Calculated properties

We ran MACE-MPA-0 (machine-learned potential) on Pt3Pd (space group P63/mmc) and found that its elastic stiffness c44 is 27.44 GPa, its ν_VRH is 0.416, its longitudinal wave speed cL in a polycrystal is 3.731 km s⁻¹, its polycrystalline transverse sound velocity is 1.416 km s⁻¹ and its Debye characteristic temperature from elastic data is 191.0 K.

We ran LDA on Si substituting for As (3-fold site) in As4Se3 (space group R-3m) (1 in 28) (remark: doubtful) and found that its total magnetization of the cell is 0.000 μB and its largest local magnetic moment (spin contribution) is 0.000 μB.

We ran r2SCAN on the (010) surface of Ti2VSi2Ge (space group Cmmm) (12.8 Å film) and found that its DOS within ~0.2 eV of EF is 0.571 states/eV per atom.

We ran SevenNet-l3i5 (machine-learned potential) on YZnNiGe2 (space group I-4m2) and found that its ΔEf is -0.55 eV per atom.

We ran rev-vdW-DF2 on PtTeCl2 (space group P-1) and found that its theoretical electronic band gap is 1.00 eV.

When the Co_Ir defect in IrCaP (space group #198) (1 in every 8 substituted) is calculated with HSE06, the DOS within ~0.4 eV of EF is 0.187 states/eV per atom.

When Ti substituting for Si in orthorhombic BeSiN2 (space group Pna21) (1 in 8) is calculated with HISS, the theoretical largest eigenvalue gap in the neighborhood of the Fermi level is 5.944 eV and the theoretical energy gap between occupied and unoccupied states is 5.944 eV.

We ran TM on the Pd_Nb defect in NbAlSr2O6 (space group #225) (1 in every 4 substituted) (remark: doubtful) and found that its total magnetization of the cell is 0.389 μB and its largest local magnetic moment (spin contribution) is 0.087 μB.

When the Cd2PbSe3(010) surface (space group #15) (film 18.5 angstroms in thickness) is calculated with r2SCAN, the IP is 4.79 eV.

When Ru2SbAsS2 (space group #4) is calculated with PBEsol (remark: doubtful), the directionally averaged hole effective mass (harmonic mean) is 0.989 m_0.

When the V_Sr⁰ defect in CuSrF4 (space group #140) (24 atoms per supercell) is calculated with r2SCAN+rVV10, the total magnetization of the cell is 2 μB and the largest local magnetic moment (spin contribution) is 0.523 μB.

When Fe2Y5 (space group #15) is calculated with MACE-MPA-0 (machine-learned potential), the isotropic shear modulus μ (Hill approximation) is 22.40 GPa, the polycrystalline Young's modulus (Hill) is 58.52 GPa, the ν_VRH is 0.306, the longitudinal wave speed cL in a polycrystal is 3.916 km s⁻¹, the polycrystalline transverse sound velocity is 2.070 km s⁻¹ and the Debye characteristic temperature from elastic data is 234.9 K.